Simulation summary

A Ga atom (with a share of the trapped electrons; neighbours O at 1.87, 1.89 and 1.94 Å; nearest metal Ga at 2.40 Å; 1.61 Å from the defect) at an O vacancy (charge 0; the missing O was bonded to 2 Ga and 1 Zn; nearest metals Ga at 1.6 Å, Ga at 1.7 Å, Zn at 2.6 Å, Ga at 3.0 Å and Ga at 3.3 Å) in a-GaZnO (Ga:Zn = 5:1) was studied in HSE06 ΔSCF on r2SCAN geometries (remark: not checked against measurements; a learned potential made the glass), where its core-level Ga 2p binding-energy shift (relative to its element's mean in the defect-free film) equals -0.28 eV.